Within r2SCAN meta-GGA, Y4Ga2O (P21/m) is found to have a volume of 24.4 A^3/atom.

ScPdAl (Pnma) was studied in r2SCAN meta-GGA, where its magnitude of the Pd quadrupole coupling constant equals 205 MHz, its highest ν_NQR(Pd) equals 57.6 MHz, its principal component of the electric field gradient at the aluminum site equals 1.53 ×10²¹ V/m², its Al quadrupolar asymmetry parameter ηQ equals 0.80, its magnitude of the Al quadrupole coupling constant equals 5.41 MHz and its highest ν_NQR(Al) equals 1.48 MHz.

Within r²SCAN+U, CaMg14CoO16 (Pmmm) is found to have a nearest-neighbour bond length d(Mg–O) of 2.01 Å, a nearest-neighbour bond length d(Co–O) of 2.02 Å and a nearest-neighbour bond length d(Ca–O) of 2.14 Å.

Within r²SCAN + SOC, CoPS (P213) is found to have a VB spin splitting of 13 meV and a spin-orbit-induced spin splitting in the conduction band of 10 meV.

Zn4Ga (R-3m) was studied in r2SCAN meta-GGA (remark: elastically unstable), where its single-crystal elastic constant C11 equals 81.2 GPa, its single-crystal elastic constant C12 equals 69.4 GPa, its single-crystal elastic constant C13 equals 75.3 GPa, its single-crystal elastic constant C33 equals 132 GPa, its single-crystal elastic constant C44 equals 35.5 GPa and its single-crystal elastic constant C14 equals 18.2 GPa.

K3FeSe3 (P21/c) was studied in r²SCAN+rVV10, where its hole effective mass along the b axis equals 6.4 m_0, its mh* (15° from a) equals 14 m_0 and its hole mass 15° off the ab-plane normal equals 17 m_0.

Within r2SCAN meta-GGA, Rb2K3IrO6 (C2/m) is found to have a bulk modulus K of 36 GPa.

Ba2Zn2Si (C2/m) was studied in r2SCAN meta-GGA, where its DOS at EF equals 0.55 per eV per atom.